Experimentally, CaSe (Fm-3m) has a static permittivity of 7.8. Within HSEsol, rock-salt calcium monoselenide [Fm-3m] is found to have a static dielectric constant κ of 10.7.
Experiment gives CdS (P63mc) a static permittivity of 9.02 (300 K, for shear acoustic mode). wurtzite cadmium monosulfide was studied in r2SCANh, where its static dielectric constant κ equals 8.6.